Simulation summary

crystal	space group	functional	remark	result
orthorhombic In3Mg8Sn2	Cmmm	DFT (r2SCAN)	-	formation energy -0.13 eV per atom
tetragonal AgAu2Nb	P4/mmm	DFT (r2SCAN)	-	mean Bader basin volume (Nb) 14.2 Å³; mean Bader basin volume (Ag) 16.2 Å³; mean Bader basin volume (Au) 19.5 Å³
tetragonal AgAu4Y5	P4/mmm	DFT (r2SCAN)	-	states at the Fermi level 0.52 per eV per atom
SrCr(PO4)2	C2/m	r²SCAN+U	-	effective density of valence states at 300 K 2.9e+20 per cm³; distance to the next valence band of its spin 0.27 eV; distance to the valence top of the other spin 0.35 eV
orthorhombic Al8Ga2Pd3	Cmmm	DFT (r2SCAN)	metallic, and in good metals electrons carry most of the heat	bulk over shear modulus 2.56; longitudinal sound speed 5.55 km/s; transverse sound speed 2.81 km/s; mean sound speed 3.15 km/s; Debye temperature 367 K; minimum lattice thermal conductivity 0.95 W/(m K)
C18H26MgN8O10S2	P-1	r²SCAN+rVV10 shifted to the HSE06 gap	-	refractive index at long wavelengths 1.72; electronic permittivity 2.95; refractive index at 589 nm 1.75; birefringence at long wavelengths 0.314; birefringence at 589 nm 0.348; Abbe number 26
tetragonal AuHf3Pd12	P4/mmm	DFT (r2SCAN)	-	unscreened plasma energy of free electrons 3.69 eV; least unscreened plasma energy over polarisations 2.55 eV; lowest plasmon 9.39 eV; sunlight absorbed by an opaque piece 45 %; daylight through a 10 nm film 10 %; width of hyperbolic range 0.00 eV
triclinic Cl6GeHgTl2	P-1	r²SCAN+rVV10	-	volume 27.3 Å³ per atom